With HSE06+D3(BJ), we obtain for hafnium titanium tin sulfide (Hf<sub>2</sub>Ti<sub>2</sub>SnS<sub>10</sub>) in C2/m, #12 a calculated smallest direct gap of 1.518 eV and a hole mass (harmonic mean over directions) of 0.752 m_e.